First-principles data

ordered InP0.4As0.6 (space group Cm) by GFN1-xTB (tight binding) (remark: without LO-TO splitting) -> top zone-centre optical mode 337 cm-1
Ni2WCu (space group P4/mmm) by PET-OMAD-S (machine-learned potential) -> volume per atom 12.0 Å3/atom
In6TeS5 (space group Cm) by PBEsol+D3(BJ) -> volume per atom 26.7 Å3/atom
Ba2Ca2Sb2O (space group I4/mmm) by PET-OMAD-S (machine-learned potential) -> volume per atom 29.4 Å3/atom